- gaseous MoMe, name: methylmolybdenum: ωB97X-D3(BJ) Hirshfeld charge on the Mo atom 0.25 e, Hirshfeld charge on the methyl ligand -0.25 e, Hirshfeld spin population on the Mo atom 4.90, Hirshfeld spin population on the methyl ligand 0.10